DFT results

formula; symmetry; system; functional; result
Cs3RbIr2Cl2Br10; Pmm2; under 4 GPa; r2SCAN; "longest center-to-vertex distance in the Cs coordination polyhedron 3.585 Å; volume strain εV -16.23 %"
Ba2PdAu3Ga4; P-4m2; -; r2SCAN; mean atomic volume 22 Å³/atom
L12 PtNi3; Pm-3m; +1% biaxial strain in the (111) plane; TM; "density of states within about 0.2 eV of the Fermi energy 1.383 states/eV per atom; Fermi-surface average of vF 2.710 10⁵ m/s; spin polarisation near the Fermi level -69.70 %; maximum local spin moment 0.770 μB; strain energy 3.000 meV/atom; average in-plane stress (σxx + σyy)/2 (tensile > 0) 4.447 GPa"
LaCo3PtC; P6/mmm; -; PBE; ΔHf -0.3 eV/atom